Computed values

r2SCAN+rVV10 run on bare (100) face of TiN, reaction [C4H7O]* + HfCl4 → Cl* + [C4H7O]HfCl3* at a full inhibitor layer of butanal (bound by butanal → C4H7O* + ½ H2; 5.6 per nm²), 1.78 nm² cell (remark: not checked against measurements; from a constrained structure, not a true saddle) finished: E_TS relative to the separated reactants = 0.65 eV, activation barrier from the adsorbed state = 1.05 eV
TASK on r2SCAN geometries run on InP (space group F-43m) doped with 6.1×10²⁰ cm⁻³ C occupying 3.12% of the P sublattice, periodic array of neutral dopants, at the undoped r2SCAN+rVV10 lattice, no spin-orbit coupling (remark: not checked against measurements) finished: host-core-aligned shift of the valence band maximum (VBM) with doping = 0.052 eV, unfolded spectral weight of the valence band maximum = 99 %, C-projected weight of the valence-band edge = 2.9 %, conduction-band shift ΔE_c relative to the undoped crystal, aligned at the host cores = -0.107 eV, retained spectral weight at the conduction band minimum (CBM) = 91 %, C character at the bottom of the conduction band = 3.6 %
RPBE run on rock-salt ZrN in Fm-3m, interstitial He, in the lowest form on its migration path (remark: not checked against measurements) finished: trace of the relaxation volume tensor = 5.7 Å³
HSE run on 4H-SiC, C self-interstitial, 4H polytype, charge +1, spin 1/2, about C1 symmetry, nucleus: Si with 4 C at 1.82 to 1.87 Å, 1.82 Å from the atom with the most spin finished: ∫(ρ↑ − ρ↓) dV over the atom's Voronoi cell = 0.023 electrons, net s-electron spin within the atom's projector augmented-wave sphere = 0.003 electrons, local p-channel spin population (PAW-sphere projection) = 0.005 electrons, atomic d spin population ρ_d (PAW sphere) = 0.009 electrons
r²SCAN run on amorphous-phase InGaZnO₄, 24 Zn atoms, defect-free, quenched sample 6 (remark: not checked against measurements; a learned potential made the glass) finished: standard deviation of per-atom Zn 1s binding-energy shifts in the initial-state approximation = 0.30 eV, minimum minus mean Zn 1s binding energy in the initial-state approximation = -0.49 eV, initial-state E_B,max − ⟨E_B⟩ for the Zn 1s level of these atoms = 0.49 eV
transition-state theory on r2SCAN+rVV10 run on amorphous SiBCN network in which 8% of the atoms are hydrogen (simulation cell Si₂₈B₂₄N₅₄C₈H₁₀), one NH3 molecule, at one cell's bottleneck, centred 1.35 Å from the nearest atom of the undisturbed glass, closest contact N to H 1.63 Å (remark: not checked against measurements; the glass is a bond-switching model; for the intact gas, which may also react with the glass; the gas only turns or shifts at the saddle; the barrier is only a lower bound for its path; a lower path may be missing; uncertain by an order of magnitude or more; a real film may be far more permeable) finished: common logarithm of that cell's permeation coefficient in mol/(m s Pa) for a dilute gas at 200 °C = -22.4, common logarithm of that cell's permeation coefficient in mol/(m s Pa) for a dilute gas at 400 °C = -20.4
ωB97M-V//ωB97X-D3(BJ) run on electron-impact ion-pair formation from gas-phase Te(SH) giving Te⁺ + SH⁻ (remark: not checked against measurements) finished: reaction threshold energy from thermochemistry at 0 K = 8.99 eV
HSE06 (relaxed in HSE06) run on N occupying the oxygen site in amorphous 2:1:2 In-Ga-Zn oxide, at an O site originally bonded to Ga at 1.90 Å, In at 2.04 Å, In at 2.11 Å, Fermi level at the conduction band minimum, against ½N2 and ½O2 (remark: a learned potential made the glass; not checked against measurements, and a related check on crystals missed; one site in one model) finished: formation energy of the defect in the +1 charge state = 5.44 eV, formation energy of the defect in the 0 charge state = 4.76 eV, formation energy of the defect in the -1 charge state = 3.50 eV
DD-RSH-CAM run on InP (indium phosphide), F at an interstitial site (remark: a lower state may be missing; this method missed its lab check) finished: charge-state transition level (−1/+1) referenced to the VBM = 0.36 eV, charge-state transition level (−1/+1) under the CBM = 1.09 eV
DD-PBE0 on r2SCAN geometries run on atomic K incorporated interstitially in silicon-rich a-SiN:H ([H] = 13 at.%), Fermi level at mid-gap (remark: not checked against measurements; the glass is a bond-switching model) finished: preferred charge state = 1 e
optB88-vdW//rev-vdW-DF2 run on dissociation of adsorbed CH₃CHCH₂N(CH₃)CH₃ into adsorbed CH₃N(CH₃)CH₂CHCH₂ and H on the Ni/Si-terminated NiSi(111) surface (remark: not checked against measurements) finished: reaction energy for separately adsorbed reactants and products = -0.11 eV
HSE06 on r2SCAN geometries (VASP) run on Ge in Fd3̄m, No. 227, vanadium at a substitutional germanium site at the extrinsic stacking fault on the (111) plane, charge +1, relative to its site in the bulk (remark: not checked against measurements; the cell has little or no gap; the charge may not stay on the guest) finished: E_seg (cubic stacking, 1.2 Å from the fault midplane) = -0.010 eV, site energy ΔE in a hexagonal (ABA) stacking environment, 2.0 Å from the central plane of the planar defect = 0.017 eV, E_seg (cubic stacking, 5.3 Å from the fault midplane) = -0.022 eV
r2SCAN+SOC + Boltzmann transport with a constant mean free path run on intermetallic Ca₂MgPt₂ in Immm, No. 71, r2SCAN structure, axes a < b < c (remark: the same calculation in r2SCAN missed its lab check) finished: Hall carrier concentration n_H at 295 K (from the magnitude of the mean R_H) = 5.16 ×10²² cm⁻³, Hall-effect mobility at 295 K per nm of carrier mean free path = 0.767 cm2/V·s
r2SCAN+rVV10 run on r-TiO₂ (rutile phase), (110) film strained 50% of the way to the lattice of SnO2, space group Ima2, the ideal rutile cell's axes a ≤ b (remark: not checked against measurements; the cell is polar, so this may be a frozen ferroelectric's response; undoped rutile TiO2 comes out much too soft) finished: polarization P from ionic displacements and formal charges = 23.3 μC cm⁻²
rev-vdW-DF2 run on surface reaction NH₃* + Cl* ⟶ NH₂* + HCl* on the Al/Ir-terminated IrAl(110) slab (remark: not checked against measurements) finished: reaction energy for separately adsorbed reactants and products = 1.16 eV
GGA-PBEsol run on Bi-doped polar orthorhombic ZrO₂ (Pca2₁) with Bi on 6.25% of cation sites and charge-compensating vacancies on 1.56% of O sites, stress-free, one quasi-random Zr30Bi2O63 cell, single domain, axis 1 the long one and 3 along the polarization as counted from fluorite (remark: not checked against measurements) finished: d33 = -2.1 pm/V, d31 = -3.0 pm/V, d32 = -3.4 pm/V, d15 = -4.0 pm/V, d24 = 9.5 pm/V, d33,f with in-plane substrate clamping, along c = -4.24 pm/V